| Crystal | Symmetry | Method | Result |
|---|---|---|---|
| Al20Si4P15 | Pmma | DFT (r2SCAN) | width of the hyperbolic energy window 0.52 eV; chroma 3; CIE 1976 lightness (L*) 64; a* -2; color coordinate b* -3; intermediate-to-maximum principal plasma frequency ratio 0.91 |
| Y5Sn2Se5 | I4/mmm | DFT (r2SCAN) | width of the hyperbolic energy window 0.65 eV; chroma 12; CIE 1976 lightness (L*) 61; a* 9; color coordinate b* 8; smallest eigenvalue of the plasma frequency tensor 0.41 eV |
| Mg2CuGa4 | P4/mmm | DFT (r2SCAN) | width of the hyperbolic energy window 0.00 eV; chroma 6; CIE 1976 lightness (L*) 91; a* 3; color coordinate b* 5; smallest eigenvalue of the plasma frequency tensor 5.85 eV |
| TaMoRe2 | Fm-3m | DFT (r2SCAN) | width of the hyperbolic energy window 0.00 eV; chroma 8; CIE 1976 lightness (L*) 76; a* 5; color coordinate b* -6; smallest eigenvalue of the plasma frequency tensor 5.79 eV |
| SrTa4O8 | R3m | DFT (r2SCAN) | width of the hyperbolic energy window 0.23 eV; chroma 19; CIE 1976 lightness (L*) 70; a* -12; color coordinate b* 14; flat-surface absorptance averaged over the solar spectrum 69 % |
| CaNd3Sc4Te8 | P-3m1 | DFT (r2SCAN) | width of the hyperbolic energy window 0.00 eV; chroma 9; CIE 1976 lightness (L*) 50; a* 3; color coordinate b* -9; smallest eigenvalue of the plasma frequency tensor 2.11 eV |
| YSiS | P4/nmm | DFT (r2SCAN) | width of the hyperbolic energy window 0.98 eV; chroma 27; CIE 1976 lightness (L*) 75; a* -3; color coordinate b* 27; smallest eigenvalue of the plasma frequency tensor 0.89 eV |
| LaMgPt | P-62m | DFT (r2SCAN) | width of the hyperbolic energy window 0.00 eV; chroma 18; CIE 1976 lightness (L*) 81; a* -4; color coordinate b* 17; smallest eigenvalue of the plasma frequency tensor 2.88 eV |
| Ba2TaO4 | Pnma | DFT (r2SCAN) | width of the hyperbolic energy window 0.00 eV; chroma 2; CIE 1976 lightness (L*) 41; a* 2; color coordinate b* 1; flat-surface absorptance averaged over the solar spectrum 85 % |
| PbBi3Te2 | P-3m1 | r2SCAN+rVV10 | width of the hyperbolic energy window 0.03 eV; chroma 0.0; CIE 1976 lightness (L*) 95; a* 0.00; color coordinate b* 0.0; smallest eigenvalue of the plasma frequency tensor 4.72 eV |
| Ag3In8Ga | Pm-3m | DFT (r2SCAN) | width of the hyperbolic energy window 0.00 eV; chroma 1; CIE 1976 lightness (L*) 93; a* 0.00; color coordinate b* 1; smallest eigenvalue of the plasma frequency tensor 6.36 eV |
| WB4 | P63/mmc | DFT (r2SCAN) | width of the hyperbolic energy window 0.00 eV; chroma 6; CIE 1976 lightness (L*) 77; a* 0.00; color coordinate b* 6; smallest eigenvalue of the plasma frequency tensor 2.23 eV |
| Sc2HfS4 | C2/m | DFT (r2SCAN) | width of the hyperbolic energy window 0.00 eV; chroma 15; CIE 1976 lightness (L*) 47; a* 15; color coordinate b* 1; smallest eigenvalue of the plasma frequency tensor 3.61 eV |
| BaMgSnBi | I4/mmm | r2SCAN+rVV10 | width of the hyperbolic energy window 0.98 eV; chroma 8; CIE 1976 lightness (L*) 63; a* 0.00; color coordinate b* -8; smallest eigenvalue of the plasma frequency tensor 0.30 eV |
| Rh3Te4 | P63/mmc | DFT (r2SCAN) | width of the hyperbolic energy window 0.00 eV; chroma 7; CIE 1976 lightness (L*) 79; a* 2; color coordinate b* 7; smallest eigenvalue of the plasma frequency tensor 2.64 eV |
| MgZr3Ni8 | R3m | DFT (r2SCAN) | width of the hyperbolic energy window 0.00 eV; chroma 4; CIE 1976 lightness (L*) 82; a* 1; color coordinate b* 4; smallest eigenvalue of the plasma frequency tensor 1.97 eV |